Simulation summary

GGA-PBEsol predicts that Co$_{4}$Ni$_{4}$N (No. 25) (2 + 2 superlattice) has a ⟨d$_{NN}$⟩ for Ni of 2.006 angstrom.
r²SCAN gives Mg4PdPtCu6 (R-3m) (1 + 1 superlattice) a volume of 14.7 Å³/atom.
HSE gives CoMoAs2 (P63/mmc) a theoretical energy gap of 0.00 eV.
DFT-LDA gives PbCdSTe (No. 160) a harmonic average of the effective mass of holes over crystal directions of 0.434 mₑ.